Relaxed structures from a DFT study of the etch step *AlF2 + *O + HF(g) + HF(g) → *AlF2-F + *O-H + HF(g) (HF splitting its H-F bond over AlF2 and O, with a second HF as the proton's relay) on fluorinated α-Al2O3(0001), with 5.1 terminal F and 5.1 bridging F per nm²

They can include metastable forms, forms that only their symmetry keeps from distorting, and reference structures, such as a clean host or a free molecule. Many lattices were held, and may come from another functional. Learned potentials proposed many of the starting structures, and made any amorphous part.

A slab (56 Al, 30 F, 2 H and 70 O atoms), relaxed in r2SCAN+rVV10 with the first 42 atoms held:
158
Lattice="12.5758 0 0 -6.2879 10.891 0 0 0 25" pbc="T T F"
F 8.126 1.446 6.001
F 3.639 3.002 6.001
F -0.848 4.56 6
F 7.23 6.113 6.001
F 2.74 7.672 6
F -1.755 9.225 6
F 6.331 10.783 6
Al 0.031 0.167 7.603
Al 8.114 1.724 7.604
Al 3.624 3.28 7.603
Al -0.867 4.836 7.604
Al 7.217 6.391 7.604
Al 2.726 7.947 7.604
Al -1.766 9.503 7.603
F 8.436 0.029 8.319
F 3.944 1.584 8.319
F -0.547 3.14 8.318
F 7.538 4.697 8.318
F 3.046 6.253 8.318
F -1.445 7.808 8.318
F 6.639 9.364 8.318
O 11.106 0.622 8.385
O 1.325 1.072 8.357
O 6.614 2.178 8.385
O 9.409 2.628 8.357
O 2.123 3.734 8.385
O 4.918 4.184 8.357
O -2.368 5.29 8.385
O 0.427 5.74 8.357
O 5.716 6.846 8.385
O -4.065 7.295 8.357
O 1.225 8.402 8.385
O 4.02 8.852 8.357
O -3.267 9.957 8.384
O -0.472 10.407 8.357
Al 5.508 1.033 9.221
Al 1.017 2.589 9.221
Al 9.102 4.145 9.221
Al 4.61 5.701 9.221
Al 0.118 7.257 9.221
Al -4.372 8.813 9.221
Al 3.712 10.369 9.221
Al 2.664 0.47 9.542
Al 10.747 2.023 9.544
Al 6.253 3.58 9.542
Al 1.765 5.139 9.534
Al -2.727 6.693 9.539
Al 5.359 8.254 9.536
Al 0.866 9.808 9.542
O 3.385 4.789 10.445
O 4.292 0.111 10.463
O 6.812 0.531 10.5
O 9.609 0.906 10.484
O -0.2 1.663 10.466
O 2.322 2.081 10.484
O 5.124 2.455 10.473
O 7.884 3.216 10.48
O 10.4 3.628 10.493
O 0.63 4.007 10.459
O 5.923 5.198 10.476
O 8.711 5.56 10.466
O -1.099 6.329 10.459
O 1.423 6.752 10.482
O 4.22 7.13 10.46
O 6.986 7.892 10.46
O -3.068 8.302 10.481
O -0.269 8.678 10.459
O 2.494 9.455 10.465
O 5.017 9.864 10.486
O -4.761 10.232 10.463
Al 0.02 0.008 11.297
Al 8.096 1.564 11.32
Al 3.601 3.131 11.293
Al -0.878 4.67 11.279
Al 7.2 6.237 11.283
Al 2.704 7.799 11.293
Al -1.779 9.347 11.284
Al 5.376 1.029 11.838
Al 0.898 2.574 11.819
Al 8.968 4.134 11.821
Al 4.467 5.725 11.789
Al -0.003 7.251 11.808
Al -4.501 8.808 11.813
Al 3.579 10.367 11.824
O 11.156 0.514 12.63
O 3.868 1.696 12.645
O -0.621 3.242 12.636
O 2.178 3.617 12.625
O 4.667 4.08 12.572
O -2.313 5.168 12.618
O 0.214 5.589 12.63
O 2.97 6.371 12.633
O 5.773 6.739 12.608
O 8.292 7.134 12.632
O -1.527 7.907 12.617
O 1.286 8.295 12.609
O 3.803 8.71 12.643
O 6.564 9.471 12.646
O -3.213 9.842 12.614
O -0.688 10.258 12.646
O 8.347 0.143 12.67
O 1.112 0.919 12.651
O 6.677 2.087 12.667
O 9.161 2.501 12.722
O 7.459 4.778 12.67
Al 6.2 3.709 13.501
Al -2.643 6.779 13.549
Al 2.765 0.559 13.605
Al 10.828 2.115 13.58
Al 1.854 5.23 13.567
Al 5.427 8.346 13.577
Al 0.926 9.888 13.598
Al 12.477 0 13.887
Al 7.939 1.527 13.936
Al 3.501 3.096 13.909
Al -0.968 4.674 13.854
Al 7.081 6.233 13.868
Al 2.585 7.777 13.879
Al -1.916 9.31 13.862
F 5.111 2.743 14.643
O 2.382 1.964 14.741
O 10.52 3.532 14.729
O 3.186 4.639 14.739
O 5.986 5.101 14.706
O -1.318 6.171 14.74
O 1.477 6.634 14.709
O 6.778 7.743 14.746
O -3.018 8.165 14.706
F -0.311 8.711 14.699
O 5.071 9.753 14.73
O 6.847 0.4 14.797
F 9.535 1.012 14.81
O -0.411 1.515 14.759
F 0.577 4.119 14.778
F 8.657 5.671 14.795
F 4.162 7.227 14.785
O 2.285 9.288 14.758
F -4.832 10.335 14.8
O -2.216 10.795 14.77
O 7.74 3.071 14.973
Al 0.883 2.428 15.51
Al 4.482 5.525 15.507
Al -0.018 7.064 15.523
Al -4.501 8.644 15.505
Al 3.57 10.2 15.514
Al 9.137 4.099 15.567
H 7.138 3.068 15.814
Al 5.406 0.265 15.885
F 5.02 1.556 16.914
F -0.649 9.855 16.878
F 0.842 2.724 17.11
F 6.475 3.373 17.063
F 4.46 5.79 17.113
F 0.001 7.076 17.146
F -4.528 8.902 17.112
F 3.536 10.514 17.113
H 5.806 2.651 17.155
F 9.116 4.367 17.166

A slab (56 Al, 30 F, 2 H and 70 O atoms), relaxed in r2SCAN+rVV10 with the first 42 atoms held:
158
Lattice="12.5758 0 0 -6.2879 10.891 0 0 0 25" pbc="T T F"
F 8.126 1.446 6.001
F 3.639 3.002 6.001
F -0.848 4.56 6
F 7.23 6.113 6.001
F 2.74 7.672 6
F -1.755 9.225 6
F 6.331 10.783 6
Al 0.031 0.167 7.603
Al 8.114 1.724 7.604
Al 3.624 3.28 7.603
Al -0.867 4.836 7.604
Al 7.217 6.391 7.604
Al 2.726 7.947 7.604
Al -1.766 9.503 7.603
F 8.436 0.029 8.319
F 3.944 1.584 8.319
F -0.547 3.14 8.318
F 7.538 4.697 8.318
F 3.046 6.253 8.318
F -1.445 7.808 8.318
F 6.639 9.364 8.318
O 11.106 0.622 8.385
O 1.325 1.072 8.357
O 6.614 2.178 8.385
O 9.409 2.628 8.357
O 2.123 3.734 8.385
O 4.918 4.184 8.357
O -2.368 5.29 8.385
O 0.427 5.74 8.357
O 5.716 6.846 8.385
O -4.065 7.295 8.357
O 1.225 8.402 8.385
O 4.02 8.852 8.357
O -3.267 9.957 8.384
O -0.472 10.407 8.357
Al 5.508 1.033 9.221
Al 1.017 2.589 9.221
Al 9.102 4.145 9.221
Al 4.61 5.701 9.221
Al 0.118 7.257 9.221
Al -4.372 8.813 9.221
Al 3.712 10.369 9.221
Al 2.665 0.47 9.544
Al 10.75 2.025 9.541
Al 6.254 3.581 9.54
Al 1.761 5.138 9.535
Al -2.728 6.694 9.544
Al 5.362 8.253 9.536
Al 0.864 9.805 9.541
O 3.382 4.79 10.442
O 4.291 0.11 10.466
O 6.812 0.528 10.49
O 9.616 0.906 10.473
O -0.2 1.663 10.469
O 2.319 2.083 10.482
O 5.123 2.455 10.468
O 7.885 3.215 10.474
O 10.4 3.628 10.495
O 0.622 4.008 10.463
O 5.922 5.199 10.475
O 8.709 5.561 10.469
O -1.102 6.332 10.462
O 1.421 6.749 10.482
O 4.222 7.129 10.46
O 6.987 7.894 10.463
O -3.067 8.307 10.491
O -0.27 8.676 10.463
O 2.498 9.451 10.459
O 5.021 9.864 10.487
O -4.755 10.233 10.469
Al 0.026 0.008 11.301
Al 8.099 1.558 11.292
Al 3.599 3.132 11.281
Al -0.886 4.674 11.291
Al 7.199 6.239 11.291
Al 2.704 7.796 11.287
Al -1.775 9.346 11.305
Al 5.369 1.03 11.834
Al 0.886 2.577 11.822
Al 8.965 4.138 11.825
Al 4.469 5.727 11.787
Al -0.015 7.251 11.812
Al -4.488 8.81 11.822
Al 3.597 10.361 11.813
O 8.365 0.134 12.628
O 11.163 0.513 12.63
O 3.854 1.706 12.629
O 2.161 3.626 12.623
O 4.657 4.084 12.566
O -2.313 5.173 12.617
O 0.204 5.59 12.637
O 2.967 6.369 12.63
O 5.779 6.729 12.616
O 8.295 7.136 12.639
O -1.522 7.915 12.644
O 1.288 8.288 12.605
O 3.814 8.704 12.639
O 6.574 9.471 12.648
O -3.205 9.852 12.644
O -0.683 10.257 12.638
O 1.114 0.926 12.66
O 6.675 2.082 12.65
O 9.159 2.499 12.72
O -0.632 3.242 12.657
O 7.448 4.765 12.666
Al 6.189 3.696 13.498
Al 2.778 0.574 13.618
Al 10.819 2.114 13.596
Al 1.835 5.238 13.559
Al -2.653 6.785 13.579
Al 5.445 8.338 13.574
Al 0.95 9.877 13.558
Al 12.486 0.002 13.887
Al 7.965 1.511 13.879
Al 3.474 3.115 13.886
Al -1.006 4.674 13.875
Al 7.098 6.208 13.885
Al 2.597 7.768 13.873
Al -1.898 9.348 13.906
F 5.064 2.738 14.607
O 6.912 0.357 14.719
O 2.372 1.982 14.746
O 3.167 4.648 14.736
O 5.982 5.079 14.717
F 8.666 5.624 14.741
O 1.476 6.64 14.707
O -3.01 8.191 14.732
O 2.302 9.275 14.745
O 5.09 9.744 14.731
F 9.557 0.988 14.773
O -0.421 1.513 14.768
O 10.467 3.542 14.754
F 0.55 4.122 14.799
O -1.315 6.181 14.754
F 4.165 7.22 14.787
O 6.785 7.729 14.751
F -0.313 8.743 14.753
F -4.817 10.341 14.809
O -2.154 10.881 14.782
O 7.667 2.991 15.003
Al 0.868 2.437 15.506
Al 4.474 5.522 15.495
Al -0.016 7.083 15.514
Al -4.507 8.639 15.518
Al 3.582 10.186 15.5
H 7.033 2.673 15.735
Al 9.07 3.988 15.686
Al 5.534 0.435 15.853
F 5.988 1.884 16.649
F 9.427 2.427 16.969
F -0.754 10.113 16.975
F 0.798 2.698 17.117
F 8.811 4.775 17.116
F 4.481 5.777 17.106
F 0.006 7.164 17.138
F -4.56 8.905 17.125
F 3.558 10.475 17.107
H 9.322 2.754 17.841

A slab (56 Al, 30 F, 2 H and 70 O atoms), relaxed in r2SCAN+rVV10 with the first 42 atoms held:
158
Lattice="12.5758 0 0 -6.2879 10.891 0 0 0 25" pbc="T T F"
F 8.126 1.446 6.001
F 3.639 3.002 6.001
F -0.848 4.56 6
F 7.23 6.113 6.001
F 2.74 7.672 6
F -1.755 9.225 6
F 6.331 10.783 6
Al 0.031 0.167 7.603
Al 8.114 1.724 7.604
Al 3.624 3.28 7.603
Al -0.867 4.836 7.604
Al 7.217 6.391 7.604
Al 2.726 7.947 7.604
Al -1.766 9.503 7.603
F 8.436 0.029 8.319
F 3.944 1.584 8.319
F -0.547 3.14 8.318
F 7.538 4.697 8.318
F 3.046 6.253 8.318
F -1.445 7.808 8.318
F 6.639 9.364 8.318
O 11.106 0.622 8.385
O 1.325 1.072 8.357
O 6.614 2.178 8.385
O 9.409 2.628 8.357
O 2.123 3.734 8.385
O 4.918 4.184 8.357
O -2.368 5.29 8.385
O 0.427 5.74 8.357
O 5.716 6.846 8.385
O -4.065 7.295 8.357
O 1.225 8.402 8.385
O 4.02 8.852 8.357
O -3.267 9.957 8.384
O -0.472 10.407 8.357
Al 5.508 1.033 9.221
Al 1.017 2.589 9.221
Al 9.102 4.145 9.221
Al 4.61 5.701 9.221
Al 0.118 7.257 9.221
Al -4.372 8.813 9.221
Al 3.712 10.369 9.221
Al 2.665 0.47 9.544
Al 10.75 2.025 9.541
Al 6.254 3.581 9.54
Al 1.761 5.139 9.535
Al -2.728 6.694 9.544
Al 5.362 8.253 9.536
Al 0.864 9.806 9.541
O 3.382 4.79 10.442
O 4.291 0.11 10.467
O 6.812 0.528 10.49
O 9.615 0.906 10.473
O -0.2 1.663 10.469
O 2.319 2.083 10.482
O 5.123 2.455 10.468
O 7.885 3.215 10.475
O 10.399 3.628 10.495
O 0.623 4.008 10.463
O 5.922 5.199 10.475
O 8.709 5.561 10.469
O -1.102 6.332 10.462
O 1.421 6.75 10.482
O 4.222 7.129 10.46
O 6.987 7.893 10.463
O -3.067 8.307 10.491
O -0.27 8.676 10.463
O 2.498 9.451 10.459
O 5.021 9.864 10.487
O -4.755 10.234 10.469
Al 0.026 0.008 11.3
Al 8.098 1.559 11.292
Al 3.599 3.132 11.282
Al -0.886 4.674 11.29
Al 7.199 6.239 11.291
Al 2.703 7.796 11.287
Al -1.775 9.346 11.305
Al 5.369 1.03 11.835
Al 0.886 2.577 11.821
Al 8.965 4.137 11.825
Al 4.469 5.727 11.787
Al -0.015 7.251 11.812
Al -4.488 8.81 11.822
Al 3.597 10.361 11.813
O 8.365 0.135 12.628
O 11.163 0.512 12.63
O 3.854 1.706 12.629
O 2.161 3.626 12.623
O 4.657 4.084 12.567
O -2.313 5.173 12.616
O 0.204 5.591 12.636
O 2.967 6.369 12.63
O 5.778 6.729 12.616
O 8.294 7.136 12.639
O -1.523 7.915 12.644
O 1.288 8.288 12.606
O 3.813 8.704 12.639
O 6.575 9.471 12.648
O -3.205 9.852 12.644
O -0.683 10.258 12.639
O 1.114 0.926 12.66
O 6.675 2.082 12.652
O 9.159 2.499 12.72
O -0.631 3.242 12.655
O 7.447 4.764 12.666
Al 6.188 3.697 13.499
Al 2.777 0.574 13.617
Al 10.82 2.113 13.596
Al 1.835 5.238 13.559
Al -2.654 6.784 13.58
Al 5.445 8.338 13.573
Al 0.949 9.878 13.558
Al 12.486 0.001 13.887
Al 7.965 1.512 13.88
Al 3.474 3.115 13.887
Al -1.006 4.675 13.872
Al 7.097 6.208 13.885
Al 2.596 7.768 13.874
Al -1.899 9.347 13.906
F 5.064 2.738 14.608
O 6.912 0.358 14.72
O 2.371 1.983 14.746
O 3.167 4.648 14.736
O 5.981 5.079 14.718
F 8.664 5.623 14.741
O 1.474 6.64 14.707
O -3.011 8.19 14.732
O 2.303 9.276 14.746
O 5.09 9.744 14.73
F 9.558 0.988 14.772
O -0.42 1.513 14.768
O 10.471 3.54 14.753
F 0.551 4.123 14.795
O -1.316 6.181 14.753
F 4.165 7.221 14.785
O 6.785 7.729 14.75
F -0.313 8.742 14.752
F -4.817 10.341 14.811
O -2.155 10.881 14.78
O 7.671 2.992 15.009
Al 0.866 2.439 15.504
Al 4.473 5.525 15.496
Al -0.018 7.081 15.515
Al -4.507 8.638 15.518
Al 3.584 10.186 15.501
H 7.036 2.673 15.74
Al 9.078 3.988 15.687
Al 5.532 0.436 15.851
F 5.989 1.881 16.65
F 9.42 2.416 16.97
F -0.763 10.11 16.969
F 0.784 2.713 17.113
F 8.867 4.788 17.117
F 4.474 5.791 17.105
F 0 7.163 17.14
F -4.564 8.897 17.126
F 3.565 10.477 17.108
H 9.382 2.746 17.846

A slab (56 Al, 30 F, 2 H and 70 O atoms), relaxed in r2SCAN+rVV10 with the first 42 atoms held:
158
Lattice="12.5758 0 0 -6.2879 10.891 0 0 0 25" pbc="T T F"
F 8.126 1.446 6.001
F 3.639 3.002 6.001
F -0.848 4.56 6
F 7.23 6.113 6.001
F 2.74 7.672 6
F -1.755 9.225 6
F 6.331 10.783 6
Al 0.031 0.167 7.603
Al 8.114 1.724 7.604
Al 3.624 3.28 7.603
Al -0.867 4.836 7.604
Al 7.217 6.391 7.604
Al 2.726 7.947 7.604
Al -1.766 9.503 7.603
F 8.436 0.029 8.319
F 3.944 1.584 8.319
F -0.547 3.14 8.318
F 7.538 4.697 8.318
F 3.046 6.253 8.318
F -1.445 7.808 8.318
F 6.639 9.364 8.318
O 11.106 0.622 8.385
O 1.325 1.072 8.357
O 6.614 2.178 8.385
O 9.409 2.628 8.357
O 2.123 3.734 8.385
O 4.918 4.184 8.357
O -2.368 5.29 8.385
O 0.427 5.74 8.357
O 5.716 6.846 8.385
O -4.065 7.295 8.357
O 1.225 8.402 8.385
O 4.02 8.852 8.357
O -3.267 9.957 8.384
O -0.472 10.407 8.357
Al 5.508 1.033 9.221
Al 1.017 2.589 9.221
Al 9.102 4.145 9.221
Al 4.61 5.701 9.221
Al 0.118 7.257 9.221
Al -4.372 8.813 9.221
Al 3.712 10.369 9.221
Al 2.663 0.469 9.539
Al 10.75 2.027 9.54
Al 6.257 3.584 9.541
Al 1.762 5.139 9.541
Al -2.727 6.693 9.542
Al 5.358 8.251 9.537
Al 0.863 9.804 9.544
O 4.293 0.114 10.465
O 6.811 0.534 10.497
O 9.613 0.904 10.472
O -0.2 1.665 10.462
O 2.324 2.079 10.484
O 5.125 2.457 10.474
O 7.885 3.215 10.473
O 10.404 3.629 10.492
O 0.628 4.008 10.464
O 3.39 4.78 10.461
O 5.916 5.195 10.484
O 8.714 5.561 10.461
O -1.098 6.333 10.463
O 1.423 6.749 10.483
O 4.218 7.124 10.463
O 6.979 7.896 10.451
O -3.065 8.307 10.474
O -0.272 8.679 10.467
O 2.491 9.451 10.465
O 5.013 9.862 10.485
O -4.763 10.235 10.46
Al 0.016 0.008 11.292
Al 8.108 1.565 11.293
Al 3.601 3.123 11.29
Al -0.883 4.677 11.301
Al 7.206 6.246 11.292
Al 2.702 7.79 11.293
Al -1.786 9.34 11.293
Al 5.379 1.029 11.82
Al 0.886 2.583 11.814
Al 8.984 4.148 11.823
Al 4.473 5.713 11.805
Al -0.025 7.249 11.824
Al -4.504 8.81 11.806
Al 3.584 10.36 11.818
O 8.35 0.145 12.643
O 11.159 0.513 12.62
O 1.107 0.925 12.639
O -0.619 3.243 12.648
O 2.177 3.618 12.623
O 4.682 4.043 12.627
O 7.462 4.797 12.626
O -2.299 5.168 12.619
O 0.214 5.591 12.641
O 2.966 6.361 12.644
O 5.768 6.724 12.626
O 8.28 7.169 12.602
O 1.272 8.292 12.621
O 3.797 8.703 12.641
O 6.558 9.472 12.636
O -3.214 9.851 12.605
O -0.688 10.267 12.648
O 3.873 1.697 12.654
O 6.668 2.094 12.667
O 9.171 2.5 12.704
O -1.536 7.911 12.652
Al 6.286 3.727 13.477
Al 2.724 0.557 13.567
Al 10.843 2.112 13.584
Al 1.833 5.232 13.577
Al -2.696 6.765 13.624
Al 5.433 8.333 13.57
Al 0.929 9.898 13.579
Al 7.995 1.546 13.889
Al 3.474 3.103 13.889
Al -1.012 4.677 13.891
Al 7.114 6.223 13.896
Al 2.582 7.781 13.881
Al -1.919 9.321 13.871
Al 6.181 10.874 13.882
F 8.67 5.791 14.641
O 6.868 0.442 14.742
O 2.375 1.964 14.735
O 5.977 5.052 14.707
O 1.483 6.641 14.73
O -3.02 8.217 14.734
O 2.272 9.302 14.748
O 5.063 9.741 14.717
O -2.232 10.841 14.734
F 9.554 0.978 14.767
O -0.402 1.493 14.759
F 5.062 2.544 14.829
O 10.532 3.495 14.766
F 0.58 4.119 14.779
O 3.187 4.625 14.751
O -1.292 6.195 14.753
F 4.151 7.223 14.791
O 6.757 7.74 14.754
F -0.336 8.804 14.788
F -4.832 10.335 14.777
O 7.725 3.1 14.89
Al 5.335 0.819 15.51
Al 0.872 2.425 15.506
Al 4.482 5.534 15.498
Al -0.017 7.101 15.514
Al -4.522 8.632 15.521
Al 3.573 10.187 15.518
H 7.156 3.043 15.707
Al 9.295 3.669 15.977
F 9.216 5.006 16.925
F 9.083 2.337 16.979
F 5.321 0.942 17.134
F 0.82 2.742 17.104
F 4.483 5.788 17.106
F -0.005 7.407 17.113
F -4.572 8.974 17.113
F 3.569 10.367 17.133
F 6.72 3.24 17.252
H 7.41 2.755 17.676

A slab (56 Al, 30 F, 2 H and 70 O atoms), relaxed in r2SCAN+rVV10 with the first 42 atoms held:
158
Lattice="12.5758 0 0 -6.2879 10.891 0 0 0 25" pbc="T T F"
F 8.126 1.446 6.001
F 3.639 3.002 6.001
F -0.848 4.56 6
F 7.23 6.113 6.001
F 2.74 7.672 6
F -1.755 9.225 6
F 6.331 10.783 6
Al 0.031 0.167 7.603
Al 8.114 1.724 7.604
Al 3.624 3.28 7.603
Al -0.867 4.836 7.604
Al 7.217 6.391 7.604
Al 2.726 7.947 7.604
Al -1.766 9.503 7.603
F 8.436 0.029 8.319
F 3.944 1.584 8.319
F -0.547 3.14 8.318
F 7.538 4.697 8.318
F 3.046 6.253 8.318
F -1.445 7.808 8.318
F 6.639 9.364 8.318
O 11.106 0.622 8.385
O 1.325 1.072 8.357
O 6.614 2.178 8.385
O 9.409 2.628 8.357
O 2.123 3.734 8.385
O 4.918 4.184 8.357
O -2.368 5.29 8.385
O 0.427 5.74 8.357
O 5.716 6.846 8.385
O -4.065 7.295 8.357
O 1.225 8.402 8.385
O 4.02 8.852 8.357
O -3.267 9.957 8.384
O -0.472 10.407 8.357
Al 5.508 1.033 9.221
Al 1.017 2.589 9.221
Al 9.102 4.145 9.221
Al 4.61 5.701 9.221
Al 0.118 7.257 9.221
Al -4.372 8.813 9.221
Al 3.712 10.369 9.221
Al 2.665 0.47 9.539
Al 10.747 2.027 9.539
Al 6.257 3.584 9.542
Al 1.762 5.138 9.542
Al -2.727 6.693 9.541
Al 5.358 8.249 9.538
Al 0.864 9.805 9.542
O 4.291 0.112 10.467
O 6.812 0.527 10.487
O 9.611 0.898 10.463
O -0.2 1.667 10.465
O 2.322 2.082 10.489
O 5.12 2.455 10.468
O 7.883 3.22 10.463
O 10.408 3.633 10.486
O 0.626 4.009 10.47
O 3.391 4.777 10.467
O 5.914 5.195 10.484
O 8.713 5.564 10.461
O -1.099 6.335 10.466
O 1.422 6.747 10.487
O 4.221 7.122 10.464
O 6.982 7.895 10.455
O -3.065 8.31 10.48
O -0.271 8.678 10.469
O 2.492 9.445 10.465
O 5.014 9.861 10.484
O -4.761 10.238 10.464
Al 0.013 0.01 11.287
Al 8.101 1.567 11.291
Al 3.611 3.123 11.293
Al -0.889 4.679 11.301
Al 7.204 6.24 11.294
Al 2.709 7.786 11.29
Al -1.782 9.342 11.297
Al 5.378 1.031 11.817
Al 0.884 2.588 11.813
Al 8.968 4.146 11.82
Al 4.488 5.696 11.815
Al -0.024 7.251 11.824
Al -4.5 8.813 11.807
Al 3.579 10.363 11.811
O 8.353 0.138 12.639
O 11.159 0.514 12.614
O 6.663 2.074 12.632
O 9.185 2.485 12.646
O 2.169 3.623 12.633
O 4.697 4.039 12.65
O 7.45 4.806 12.627
O -2.308 5.174 12.613
O 2.973 6.364 12.644
O 5.768 6.736 12.623
O 8.284 7.171 12.615
O 1.273 8.291 12.626
O 3.797 8.707 12.644
O 6.561 9.478 12.636
O -3.216 9.855 12.621
O -0.692 10.264 12.648
O 1.105 0.935 12.654
O 3.864 1.697 12.654
O -0.622 3.246 12.664
O 0.207 5.59 12.651
O -1.534 7.914 12.658
Al 2.732 0.564 13.577
Al 10.804 2.121 13.569
Al 6.345 3.692 13.587
Al 1.835 5.243 13.562
Al -2.695 6.775 13.611
Al 5.434 8.339 13.561
Al 0.934 9.903 13.57
Al 7.967 1.565 13.88
Al 3.489 3.122 13.88
Al -1.041 4.674 13.894
Al 7.1 6.226 13.889
Al 2.584 7.783 13.881
Al -1.913 9.336 13.884
Al 6.175 10.883 13.869
O 6.87 0.417 14.732
F 9.553 0.979 14.738
O 5.968 5.092 14.729
F 8.67 5.753 14.655
O 1.478 6.64 14.726
O 6.762 7.749 14.749
O -3.019 8.219 14.742
O 5.071 9.744 14.717
O -0.435 1.497 14.761
O 2.378 1.982 14.753
F 5.045 2.57 14.801
O 7.675 3.074 14.781
O 10.465 3.515 14.76
F 0.546 4.115 14.834
O 3.168 4.632 14.759
O -1.308 6.193 14.759
F 4.144 7.233 14.799
F -0.341 8.796 14.802
O 2.273 9.295 14.762
F -4.834 10.354 14.784
O -2.214 10.861 14.755
Al 0.854 2.43 15.447
Al 5.368 0.878 15.501
Al 4.468 5.544 15.502
Al -0.023 7.103 15.5
Al -4.525 8.647 15.513
Al 3.575 10.202 15.49
Al 8.998 3.771 15.727
F 9.222 2.346 16.888
F 8.919 4.87 16.954
F 5.345 1.17 17.107
F 0.649 2.618 17.1
F 4.42 5.793 17.114
F -0.007 7.349 17.114
F -4.581 8.994 17.107
F 3.622 10.523 17.093
H 10.034 2.297 17.511
H -0.608 2.415 17.85
F 11.105 2.292 18.283

A slab (56 Al, 30 F, 2 H and 70 O atoms), relaxed in r2SCAN+rVV10 with the first 42 atoms held:
158
Lattice="12.5758 0 0 -6.2879 10.891 0 0 0 25" pbc="T T F"
F 8.126 1.446 6.001
F 3.639 3.002 6.001
F -0.848 4.56 6
F 7.23 6.113 6.001
F 2.74 7.672 6
F -1.755 9.225 6
F 6.331 10.783 6
Al 0.031 0.167 7.603
Al 8.114 1.724 7.604
Al 3.624 3.28 7.603
Al -0.867 4.836 7.604
Al 7.217 6.391 7.604
Al 2.726 7.947 7.604
Al -1.766 9.503 7.603
F 8.436 0.029 8.319
F 3.944 1.584 8.319
F -0.547 3.14 8.318
F 7.538 4.697 8.318
F 3.046 6.253 8.318
F -1.445 7.808 8.318
F 6.639 9.364 8.318
O 11.106 0.622 8.385
O 1.325 1.072 8.357
O 6.614 2.178 8.385
O 9.409 2.628 8.357
O 2.123 3.734 8.385
O 4.918 4.184 8.357
O -2.368 5.29 8.385
O 0.427 5.74 8.357
O 5.716 6.846 8.385
O -4.065 7.295 8.357
O 1.225 8.402 8.385
O 4.02 8.852 8.357
O -3.267 9.957 8.384
O -0.472 10.407 8.357
Al 5.508 1.033 9.221
Al 1.017 2.589 9.221
Al 9.102 4.145 9.221
Al 4.61 5.701 9.221
Al 0.118 7.257 9.221
Al -4.372 8.813 9.221
Al 3.712 10.369 9.221
Al 2.662 0.47 9.542
Al 10.75 2.029 9.537
Al 6.254 3.584 9.536
Al 1.764 5.139 9.546
Al -2.726 6.693 9.541
Al 5.357 8.249 9.541
Al 0.865 9.803 9.538
O 4.288 0.106 10.467
O 6.81 0.522 10.478
O 9.612 0.9 10.459
O -0.202 1.67 10.469
O 2.32 2.084 10.493
O 5.115 2.452 10.459
O 7.884 3.225 10.452
O 10.41 3.638 10.488
O 0.628 4.01 10.477
O 3.391 4.778 10.467
O 5.915 5.191 10.482
O 8.715 5.568 10.463
O -1.097 6.334 10.469
O 1.423 6.75 10.49
O 4.221 7.123 10.465
O 6.987 7.897 10.46
O -3.066 8.305 10.484
O -0.268 8.676 10.47
O 2.491 9.446 10.459
O 5.017 9.865 10.483
O -4.762 10.237 10.47
Al 0.013 0.01 11.293
Al 8.097 1.571 11.262
Al 3.611 3.126 11.294
Al -0.883 4.684 11.309
Al 7.199 6.238 11.293
Al 2.712 7.791 11.3
Al -1.782 9.333 11.294
Al 5.367 1.022 11.804
Al 0.886 2.593 11.823
Al 8.976 4.15 11.811
Al 4.488 5.704 11.824
Al -0.009 7.245 11.827
Al -4.512 8.809 11.821
Al 3.582 10.367 11.801
O 8.347 0.132 12.625
O 11.152 0.518 12.623
O 3.863 1.692 12.648
O 6.652 2.07 12.591
O 9.18 2.489 12.629
O 4.694 4.036 12.642
O 7.466 4.807 12.626
O -2.305 5.177 12.625
O 2.972 6.357 12.645
O 5.792 6.741 12.601
O 8.299 7.16 12.638
O 1.283 8.286 12.639
O 3.794 8.731 12.633
O -3.219 9.847 12.629
O -0.696 10.258 12.643
O 1.101 0.933 12.652
O -0.63 3.252 12.671
O 2.174 3.63 12.65
O 0.214 5.592 12.665
O -1.525 7.91 12.66
O 6.55 9.475 12.659
Al 6.328 3.698 13.54
Al 2.732 0.564 13.574
Al 10.796 2.135 13.572
Al 1.861 5.24 13.604
Al -2.674 6.773 13.607
Al 5.409 8.32 13.604
Al 0.933 9.887 13.558
Al 7.94 1.551 13.819
Al 12.464 0.011 13.874
Al 3.485 3.111 13.891
Al -1.028 4.673 13.907
Al 7.101 6.235 13.882
Al 2.624 7.774 13.9
Al -1.909 9.33 13.881
O 6.874 0.405 14.712
F 9.539 1.021 14.692
O 2.37 1.966 14.737
O 7.623 3.032 14.723
O 5.977 5.104 14.69
F 8.68 5.689 14.729
O 1.499 6.642 14.743
F 4.205 7.313 14.667
O -3.007 8.204 14.747
O -0.44 1.524 14.763
F 5.043 2.542 14.789
O 10.413 3.551 14.775
F 0.551 4.119 14.823
O 3.222 4.603 14.821
O -1.303 6.192 14.777
O 6.786 7.751 14.76
F -0.33 8.792 14.797
O 2.279 9.302 14.78
O 5.082 9.777 14.765
F -4.833 10.358 14.795
O -2.212 10.849 14.759
Al 3.564 10.252 15.435
Al 5.375 0.865 15.49
Al 0.867 2.424 15.5
Al -0.004 7.102 15.505
Al -4.511 8.665 15.506
Al 8.884 3.799 15.649
Al 4.562 5.346 15.718
F 7.993 4.579 16.885
F 9.756 0.086 16.965
H 9.505 1.473 16.983
F 9.272 2.448 16.954
F 5.515 4.196 16.98
H 6.495 4.322 16.959
F 4.166 6.357 16.958
F 5.428 1.121 17.104
F 0.811 2.659 17.117
F -0.035 7.373 17.116
F -4.538 8.973 17.111
